Calculated properties

1. La3Pd3Al8 (Immm): r2SCAN (remark: metallic, and in good metals electrons carry most of the heat) bulk-to-shear modulus ratio 1.63, longitudinal sound velocity 5.29 km s⁻¹, speed of sound (transverse waves) 3.07 km s⁻¹, Debye sound velocity v_D 3.41 km s⁻¹, T_Debye 372 K, glass limit of κ_lat 0.85 W/m·K
2. La2 Mg1 Zn16 (#160): r2SCAN (remark: metallic, and in good metals electrons carry most of the heat) bulk-to-shear modulus ratio 1.47, longitudinal sound velocity 4.74 km s⁻¹, speed of sound (transverse waves) 2.83 km s⁻¹, Debye sound velocity v_D 3.13 km s⁻¹, T_Debye 366 K, glass limit of κ_lat 0.89 W/m·K
3. Au1 Ru1 Sc1 Zn1 (#47): r2SCAN (remark: metallic, and in good metals electrons carry most of the heat) bulk-to-shear modulus ratio 2.50, longitudinal sound velocity 4.67 km s⁻¹, speed of sound (transverse waves) 2.38 km s⁻¹, Debye sound velocity v_D 2.67 km s⁻¹, T_Debye 317 K, glass limit of κ_lat 0.84 W/m·K
4. silver tetrafluoroborate (#62): r2SCAN bulk-to-shear modulus ratio 3.70, longitudinal sound velocity 3.55 km s⁻¹, speed of sound (transverse waves) 1.58 km s⁻¹, Debye sound velocity v_D 1.78 km s⁻¹, T_Debye 234 K, glass limit of κ_lat 0.72 W/m·K
5. TiTaCr (Imma): r2SCAN (remark: metallic, and in good metals electrons carry most of the heat) bulk-to-shear modulus ratio 2.75, longitudinal sound velocity 4.53 km s⁻¹, speed of sound (transverse waves) 2.24 km s⁻¹, Debye sound velocity v_D 2.52 km s⁻¹, T_Debye 296 K, glass limit of κ_lat 0.78 W/m·K
6. F3 Zn1 (#221): r2SCAN (remark: metallic, and in good metals electrons carry most of the heat) bulk-to-shear modulus ratio 2.35, longitudinal sound velocity 6.30 km s⁻¹, speed of sound (transverse waves) 3.28 km s⁻¹, Debye sound velocity v_D 3.67 km s⁻¹, T_Debye 457 K, glass limit of κ_lat 1.3 W/m·K
7. As1 C1 Hf1 Ta1 (#187): r2SCAN (remark: metallic, and in good metals electrons carry most of the heat) bulk-to-shear modulus ratio 1.50, longitudinal sound velocity 5.64 km s⁻¹, speed of sound (transverse waves) 3.35 km s⁻¹, Debye sound velocity v_D 3.71 km s⁻¹, T_Debye 450 K, glass limit of κ_lat 1.1 W/m·K
8. Au2 Hf1 Pd1 (#59): r2SCAN (remark: metallic, and in good metals electrons carry most of the heat) bulk-to-shear modulus ratio 3.25, longitudinal sound velocity 3.88 km s⁻¹, speed of sound (transverse waves) 1.81 km s⁻¹, Debye sound velocity v_D 2.04 km s⁻¹, T_Debye 235 K, glass limit of κ_lat 0.63 W/m·K
9. Cu1 Mg2 O8 V2 (#14): r2SCAN bulk-to-shear modulus ratio 1.98, longitudinal sound velocity 7.01 km s⁻¹, speed of sound (transverse waves) 3.86 km s⁻¹, Debye sound velocity v_D 4.30 km s⁻¹, T_Debye 575 K, glass limit of κ_lat 1.7 W/m·K
10. lithium zirconium nitride (#164): r2SCAN bulk-to-shear modulus ratio 1.17, longitudinal sound velocity 8.36 km s⁻¹, speed of sound (transverse waves) 5.28 km s⁻¹, Debye sound velocity v_D 5.81 km s⁻¹, T_Debye 800 K, glass limit of κ_lat 2.3 W/m·K
11. Zn3BeTe4 (I-42m): r2SCAN+rVV10 bulk-to-shear modulus ratio 1.90, longitudinal sound velocity 4.07 km s⁻¹, speed of sound (transverse waves) 2.26 km s⁻¹, Debye sound velocity v_D 2.52 km s⁻¹, T_Debye 252 K, glass limit of κ_lat 0.54 W/m·K
12. CaPt4Au (F-43m): r2SCAN (remark: metallic, and in good metals electrons carry most of the heat) bulk-to-shear modulus ratio 2.84, longitudinal sound velocity 3.95 km s⁻¹, speed of sound (transverse waves) 1.93 km s⁻¹, Debye sound velocity v_D 2.17 km s⁻¹, T_Debye 248 K, glass limit of κ_lat 0.64 W/m·K
13. Ba3 Fe1 O9 Sn2 (#164): r2SCAN+U (remark: metallic, and in good metals electrons carry most of the heat) bulk-to-shear modulus ratio 1.81, longitudinal sound velocity 6.13 km s⁻¹, speed of sound (transverse waves) 3.46 km s⁻¹, Debye sound velocity v_D 3.85 km s⁻¹, T_Debye 480 K, glass limit of κ_lat 1.3 W/m·K
14. Co2 F3 O1 (#74): r2SCAN+U bulk-to-shear modulus ratio 3.22, longitudinal sound velocity 6.18 km s⁻¹, speed of sound (transverse waves) 2.89 km s⁻¹, Debye sound velocity v_D 3.26 km s⁻¹, T_Debye 435 K, glass limit of κ_lat 1.3 W/m·K
15. beta-MoO3 (P21/c): r2SCAN bulk-to-shear modulus ratio 0.81, longitudinal sound velocity 4.41 km s⁻¹, speed of sound (transverse waves) 3.01 km s⁻¹, Debye sound velocity v_D 3.28 km s⁻¹, T_Debye 409 K, glass limit of κ_lat 1.0 W/m·K [measured: MoO3 (Pnma): Debye temperature = 340 K (calorimetric, specific heat)]
16. Ca2 Ir1 Pt1 Zn1 (#44): r2SCAN (remark: metallic, and in good metals electrons carry most of the heat) bulk-to-shear modulus ratio 2.33, longitudinal sound velocity 4.10 km s⁻¹, speed of sound (transverse waves) 2.14 km s⁻¹, Debye sound velocity v_D 2.39 km s⁻¹, T_Debye 261 K, glass limit of κ_lat 0.62 W/m·K
17. Ga2 Ni9 S2 (#119): r2SCAN (remark: metallic, and in good metals electrons carry most of the heat) bulk-to-shear modulus ratio 2.51, longitudinal sound velocity 5.73 km s⁻¹, speed of sound (transverse waves) 2.92 km s⁻¹, Debye sound velocity v_D 3.27 km s⁻¹, T_Debye 426 K, glass limit of κ_lat 1.2 W/m·K
18. Y6PtSe3S2 (C2/m): r2SCAN (remark: metallic, and in good metals electrons carry most of the heat) bulk-to-shear modulus ratio 1.81, longitudinal sound velocity 4.77 km s⁻¹, speed of sound (transverse waves) 2.69 km s⁻¹, Debye sound velocity v_D 2.99 km s⁻¹, T_Debye 312 K, glass limit of κ_lat 0.69 W/m·K
19. BaIr2Ga5 (Immm): r2SCAN (remark: metallic, and in good metals electrons carry most of the heat) bulk-to-shear modulus ratio 1.31, longitudinal sound velocity 3.24 km s⁻¹, speed of sound (transverse waves) 1.99 km s⁻¹, Debye sound velocity v_D 2.20 km s⁻¹, T_Debye 239 K, glass limit of κ_lat 0.54 W/m·K
20. C4 Hf4 Nb1 (#87): r2SCAN (remark: metallic, and in good metals electrons carry most of the heat) bulk-to-shear modulus ratio 1.50, longitudinal sound velocity 5.88 km s⁻¹, speed of sound (transverse waves) 3.49 km s⁻¹, Debye sound velocity v_D 3.87 km s⁻¹, T_Debye 483 K, glass limit of κ_lat 1.3 W/m·K
21. InAl2C (P63/mmc): r2SCAN (remark: metallic, and in good metals electrons carry most of the heat) bulk-to-shear modulus ratio 1.73, longitudinal sound velocity 6.14 km s⁻¹, speed of sound (transverse waves) 3.51 km s⁻¹, Debye sound velocity v_D 3.90 km s⁻¹, T_Debye 473 K, glass limit of κ_lat 1.2 W/m·K
22. Pd5In3 (Pbam): r2SCAN (remark: metallic, and in good metals electrons carry most of the heat) bulk-to-shear modulus ratio 4.06, longitudinal sound velocity 4.19 km s⁻¹, speed of sound (transverse waves) 1.80 km s⁻¹, Debye sound velocity v_D 2.04 km s⁻¹, T_Debye 237 K, glass limit of κ_lat 0.66 W/m·K
23. bct triiron boride: r2SCAN (remark: metallic, and in good metals electrons carry most of the heat) bulk-to-shear modulus ratio 2.00, longitudinal sound velocity 6.51 km s⁻¹, speed of sound (transverse waves) 3.56 km s⁻¹, Debye sound velocity v_D 3.97 km s⁻¹, T_Debye 551 K, glass limit of κ_lat 1.6 W/m·K
24. Fe1 Sn4 (#123): r2SCAN (remark: metallic, and in good metals electrons carry most of the heat) bulk-to-shear modulus ratio 1.63, longitudinal sound velocity 3.87 km s⁻¹, speed of sound (transverse waves) 2.25 km s⁻¹, Debye sound velocity v_D 2.49 km s⁻¹, T_Debye 257 K, glass limit of κ_lat 0.56 W/m·K